LAK on r2SCAN geometries run on amorphous In-Zn oxide (In:Zn = 1:1), O atom (bonded to 3 In and 1 Zn; 2.84 Å from the defect) at an O vacancy (charge +2; the missing O was bonded to 1 In and 3 Zn; nearest metals Zn at 2.3 Å, Zn at 2.3 Å, Zn at 2.5 Å, In at 2.5 Å and Zn at 3.0 Å) (remark: such values missed their lab check; a learned potential made the glass) finished: quadrupole coupling C_Q of ¹⁷O = 2.79 MHz
rev-vdW-DF2 run on surface decomposition of SiH2Br2* to SiHBr2* + H* on the Si termination of tetragonal-phase MoSi2(112) (remark: not checked against measurements) finished: reaction energy (each species adsorbed separately) = -1.19 eV
r2SCAN+rVV10//rev-vdW-DF2 run on BHF* → BF* + H* on Ir(211) (remark: the same calculation in rev-vdW-DF2 missed its lab check; the saddle is mainly another motion than the bond's breaking) finished: activation barrier from the adsorbed reactant = 0.04 eV
transition-state theory on r2SCAN-D4//PBE0-D3(BJ) run on the gas-phase reaction SnI4 + H2O → SnI3(OH) + HI (remark: not checked against measurements; the saddle lies below the separated products; the barrier from the reactants' complex may be much higher) finished: log10 of the rate per molecule in s⁻¹ under 100 Pa of the co-reactant (200 °C) = -4.8, log10 of the rate per molecule in s⁻¹ under 100 Pa of the co-reactant (300 °C) = -3.3, log10 of the rate per molecule in s⁻¹ under 100 Pa of the co-reactant (400 °C) = -2.3
RPBE//rev-vdW-DF2 run on elementary step Al(CH3)3* + * → Al(CH3)2* + CH3* on Al-terminated RuAl(100) finished: activation barrier from the adsorbed reactant = 0.85 eV, energy of the transition state relative to the gas-phase reactant = 0.30 eV
r2SCAN-D4//ωB97X-D3(BJ) run on the gas-phase dissociative electron attachment e⁻ + SbH2(NHMe) → SbH(NHMe) + H⁻ (remark: not checked against measurements) finished: thermochemical threshold energy at 0 K = 1.91 eV
scalar-relativistic LDA run on single gas-phase pair of neutral F and Mg atoms, lowest electronic state found, relative to the separate atoms (remark: not checked against measurements) finished: interaction energy (1.5 Å apart) = -4.399 eV
transition-state theory on r2SCAN+rVV10 run on OH-terminated amorphous TiO2 (4.1 OH nm⁻²), reaction Ru(tmm)(CO)3 → Ru(tmm)(CO)2* + CO (Ru(tmm)(CO)3 = tricarbonyl(trimethylenemethane)ruthenium) at a full inhibitor layer of 3-hexyne (bound by hexyne + H* → C6H11*; 2.7 per nm²), 1.46 nm² cell, gas at 10 Pa (remark: not checked against measurements; no saddle was found; one patch of a glass that a learned potential made; the products lie above the transition state; with estimated vibrations) finished: log10 of the net rate per site in s⁻¹, ignoring competing reactions (150 °C) = -23.4, log10 of the net rate per site in s⁻¹, ignoring competing reactions (250 °C) = -18.9, log10 of the net rate per site in s⁻¹, ignoring competing reactions (350 °C) = -15.8